When the OH/TiN(100) adsorption system with a bare substrate (coverage 0.86 per nm², intact) is calculated with r2SCAN+rVV10, the shortest O(adsorbate)-Ti(surface) bond length is 1.86 Å and the largest O-H bond length change upon adsorption is -0.014 Å.